{"formula": "LiAlC2N4", "sg": "Pbcn", "xc": "r²SCAN", "density [g/cm³]": 2.39, "energy above competing phases [meV/atom]": -3, "cohesive energy [eV/atom]": 5.60}
{"formula": "Na3YBr6", "sg": "P21/c", "xc": "r²SCAN", "density [g/cm³]": 3.57, "energy above competing phases [meV/atom]": 11, "cohesive energy [eV/atom]": 3.47}